We ran PET-OMat-S (machine-learned potential) on intermetallic MgPb5Cu4In4 (C2/m) (remark: doubtful: the cell and its end members may not have kept one structure) and found that its enthalpy of mixing ΔH_mix from the Cmmm end members Mg3Cu2In2 and Pb3Cu2In2 is -8.135 meV atom⁻¹.